DFT results

1. monoclinic Sn₄Sb₂BrCl in P2/m: DFT (PBE) E_mix (ref. Sn₂SbCl and Sn₂SbBr, both R3̄m) 2.205 meV per atom
2. rhombohedral In₂PSb in R3m, Se-for-Sb substitution, 1-in-7 replacement: r2SCAN meta-GGA unit-cell edge length a 4.406 angstrom, c-axis length 21.58 angstrom, average distance from the impurity site to the 4 nearest atoms 2.757 angstrom, relative change in volume per atom -0.308 %